- strontium lanthanum iron oxide Sr2LaFeO6 [Fm-3m, no. 225]: MACE-MPA-0 (machine-learned potential) (remark: not the ground state) atomic volume 15 A^3/atom